Computed values

Formula & Space group & Case & Functional & Remark & Result \\
\hline
MgAg$_{3}$Ga$_{3}$ & R$\bar{3}$ & (10$\bar{1}$1)-oriented surface, t$_{film}$ = 12.2 Å & r2SCAN+D3(BJ) & - & electronic DOS in a window of about ±0.2 eV centered on the Fermi energy 0.320 states/eV per atom \\
PtTa$_{2}$S$_{6}$ & C2/m & freestanding sheet, 1 layer thick & HSE06+D3(BJ) & - & electronic DOS in a window of about ±0.2 eV centered on the Fermi energy 0.071 states/eV per atom \\
ScZrN$_{2}$ & R$\bar{3}$m & (10$\bar{1}$0)-oriented surface, t$_{film}$ = 9.2 Å & r2SCAN+SOC & - & electronic DOS in a window of about ±0.2 eV centered on the Fermi energy 0.340 states/eV per atom \\
TaMo & P4/nmm & (100)-oriented surface, t$_{film}$ = 6.4 Å & DFT (PBEsol) & doubtful & electronic DOS in a window of about ±0.2 eV centered on the Fermi energy 1.132 states/eV per atom \\
Ti$_{3}$Co$_{2}$Ga$_{3}$ & P$\bar{6}$2m & (10$\bar{1}$0)-oriented surface, t$_{film}$ = 22.8 Å & vdW-DF3-opt2 & - & electronic DOS in a window of about ±0.2 eV centered on the Fermi energy 0.667 states/eV per atom \\
CoPdSb$_{2}$ & P$\bar{3}$m1 & - & DFT (PBEsol) & - & electronic DOS in a window of about ±0.2 eV centered on the Fermi energy 0.604 states/eV per atom; average band velocity magnitude at E$_{F}$ 5.095 10⁵ m/s; Voigt–Reuss–Hill shear modulus 53.03 GPa; isotropic Young's modulus in the Voigt–Reuss–Hill (VRH) scheme 140.8 GPa; elastic tensor component C$_{11}$ 198.8 GPa; elastic tensor component C$_{12}$ 112.8 GPa \\
La2NiS & Cmcm & (001) surface, 6.2 Å film & DFT (r2SCAN) & doubtful & electronic DOS in a window of about ±0.2 eV centered on the Fermi energy 0.527 states/eV per atom \\
Fe$_{2}$Pd$_{6}$Ag & - & film, in (001) orientation,, film thickness ~8 Å, plane indexed on the ordered lattice, Ni replacing the outermost Fe atoms & DFT (PBEsol) & - & electronic DOS in a window of about ±0.2 eV centered on the Fermi energy 1.450 states/eV per atom; spin polarization ratio near the Fermi energy -58.96 %; largest atomic spin magnetic moment 1.031 μ_B \\
Au$_{2}$In & Cmc2$_{1}$ & - & vdW-DF-cx & - & electronic DOS in a window of about ±0.2 eV centered on the Fermi energy 0.287 states/eV per atom \\
U$_{2}$Ni$_{2}$In & P4/mbm & (100)-oriented surface, t$_{film}$ = 11.2 Å & DFT (LDA) & doubtful & electronic DOS in a window of about ±0.2 eV centered on the Fermi energy 2.289 states/eV per atom; spin polarization ratio near the Fermi energy 32.31 %; largest atomic spin magnetic moment 1.883 μ_B \\
Nb4SnC2S & P-6m2 & (11-20) surface, 4.9 Å film & hybrid DFT (HSE06) & - & electronic DOS in a window of about ±0.2 eV centered on the Fermi energy 0.395 states/eV per atom \\
NbW & Fd$\bar{3}$m & (111)-oriented surface, t$_{film}$ = 18.5 Å & DFT (PBEsol) & - & electronic DOS in a window of about ±0.2 eV centered on the Fermi energy 0.749 states/eV per atom \\